Simulation summary

optPBE-vdW run on monoclinic Zn2MgTe3 [#9], (010) facet, film 6.6 angstroms in thickness finished: valence band maximum below the vacuum level = 5.4 eV
HISS run on hexagonal BiSF [#186], (11-20) facet, film 8.1 angstroms in thickness finished: valence band maximum below the vacuum level = 6.4 eV
HISS run on tetragonal MnCs2F2Cl4 [#139], (100) facet, film 3.4 angstroms in thickness finished: valence band maximum below the vacuum level = 7.9 eV
r²SCAN run on monoclinic NbVO4 [#15], (110) facet, film 8.8 angstroms in thickness finished: valence band maximum below the vacuum level = 4.7 eV
HSE06 run on CuK2O2, (110)-oriented film, approximately 11 Å thick, indexed in the ordered unit cell, with Ni on the outermost Cu sites finished: valence band maximum below the vacuum level = 5.1 eV
GGA-PBEsol run on trigonal lanthanum lutetium oxide [#156], (11-20) facet, film 7.5 angstroms in thickness finished: valence band maximum below the vacuum level = 4.2 eV
GGA-PBEsol run on artroeite (H2PbAlO2F3), (010) facet, film 11.6 angstroms in thickness finished: valence band maximum below the vacuum level = 6.8 eV
GGA-PBEsol run on orthorhombic GaIn4N5 [#44], (100) facet, film 5.2 angstroms in thickness finished: valence band maximum below the vacuum level = 5.2 eV